Computed values

At the r2SCAN+rVV10 on rev-vdW-DF2 geometries level, an ordered monolayer of the phosphonic acid C12H11O3P (R-PO(OH)2 → RPO3H* + ½ H2, R = biphenyl-4-yl) on clean Cu(100) single-crystal surface (remark: not checked against measurements; a small difference, which magnifies errors) shows a differential reaction energy per molecule from 3.94 to 4.51 molecules/nm² (negative = favorable) of -2.1 eV.
According to BEEF-vdW on rev-vdW-DF2 geometries, an ordered monolayer of the sulfonic acid C12H26O3S (R-SO3H → RSO3* + H*, R = dodecyl, H* on a surface anion) on bare (0001) surface of α-Al₂O₃ (remark: not checked against measurements; a small difference, which magnifies errors) has a differential reaction energy per molecule from 2.56 to 3.41 molecules/nm² (negative = favorable) of -3.9 eV and a differential reaction energy per molecule from 3.41 to 5.11 molecules/nm² (negative = favorable) of -0.4 eV.
According to rev-vdW-DF2//r2SCAN+rVV10, an inhibitor layer of imidazole (bound by imidazole + OH* → C3H3N2* + H2O) on amorphous HfO₂ surface with an OH density of 6.7 nm⁻² (1.19 nm² supercell) (remark: r2SCAN+rVV10 missed its lab check on layers' densities and losses; one patch of a glass that a learned potential made; the full layer is unfavourable at 200 °C and 100 Pa) has a differential adsorption reaction energy per molecule, 2.5 → 3.3 molecules/nm² (negative = exothermic) of 0.52 eV and a differential adsorption reaction energy per molecule, 3.3 → 4.2 molecules/nm² (negative = exothermic) of 0.82 eV.
According to rev-vdW-DF2//r2SCAN+rVV10, an inhibitor layer of acetic acid (bound by AcOH → C2H3O2* + ½ H2) on clean TiN(100) (1.78 nm² supercell) (remark: r2SCAN+rVV10 missed its lab check on layers' densities and losses) has a differential adsorption reaction energy per molecule, 3.9 → 4.5 molecules/nm² (negative = exothermic) of -2.24 eV, a differential adsorption reaction energy per molecule, 4.5 → 5 molecules/nm² (negative = exothermic) of -2.25 eV, a differential adsorption reaction energy per molecule, 5 → 5.6 molecules/nm² (negative = exothermic) of -2.24 eV and a differential adsorption reaction energy per molecule, 5.6 → 6.2 molecules/nm² (negative = exothermic) of 0.72 eV.